1. Pd3PtIn2 (space group Cmmm): r2SCAN meta-GGA bulk modulus 156 GPa